First-principles data

compound & symmetry & theory & remark & result \\
\hline
CoIr8 & I4/mmm & r2SCAN & - & mean Bader charge (Co) 0.57 e; mean Bader charge (Ir) -0.07 e \\
orthorhombic PtRhTe2 & Amm2 & r2SCAN & - & volume 23 Å³/atom \\
rhombohedral WMnFe & R-3m & r2SCAN & metallic, and in good metals electrons carry most of the heat & bulk over shear modulus 1.62; longitudinal sound speed 5.36 km/s; transverse sound speed 3.12 km/s; mean sound speed 3.46 km/s; Debye temperature 441 K; minimum lattice thermal conductivity 1.2 W/(m K) \\
monoclinic Rb2(O2)Br & C2/m & r²SCAN+rVV10 & - & energy above hull 25 meV/atom; cohesive energy 3.13 eV/atom; density 3.37 g/cm³ \\
rhombohedral Ca2Rh3Ge & R-3m & r2SCAN & - & mean Bader basin volume (Ca) 12.7 Å³; mean Bader basin volume (Rh) 21.0 Å³; mean Bader basin volume (Ge) 17.1 Å³ \\
orthorhombic MoCrAl2B2 & Amm2 & r2SCAN & - & quadrupole coupling size (Cr) 7.32 MHz; highest NQR line (Cr) 3.66 MHz \\
hexagonal Hf2Ge & P-62m & r2SCAN & - & bulk modulus 140 GPa \\
rhombohedral Ba2Pd6InB & R-3m & r2SCAN & - & interband ε2 (0.5 eV) 33; interband ε2 (0.75 eV) 32; interband ε2 (1 eV) 31; interband ε2 (1.25 eV) 19; interband ε2 (1.5 eV) 14; interband ε2 (2 eV) 21 \\